Simulation summary

optB88-vdW//r2SCAN+rVV10 gives the reaction HfCl4 → HfCl4* (between the inhibitors) at a full inhibitor layer of ethanol (bound by EtOH → C2H5O* + ½ H2; 5.7 per nm²) on clean Ru(0001) (A = 1.57 nm² per cell) (remark: not checked against measurements; the inhibitors move aside, over an unknown barrier) a reaction energy from the separated reactants to the adsorbed products of -1.71 eV. optB88-vdW//r2SCAN+rVV10 predicts that the reaction O-H* + Mo(PhEt)2 → O-Mo(PhEt)(PhEt·H)* (Mo(PhEt)2 = bis(ethylbenzene)molybdenum) at a full inhibitor layer of bis(dimethylamino)dimethylsilane (bound by SiMe2(NMe2)2 + H* → SiC4H12N* + C2H7N; 1.8 per nm²), less one molecule per cell, on amorphous Al2O3 with 7.2 OH per nm² (1.11 nm² cell) (remark: not checked against measurements; one patch of a glass that a learned potential made; the slab has a lower form) has a reaction energy from the separated reactants to the adsorbed products of -0.63 eV.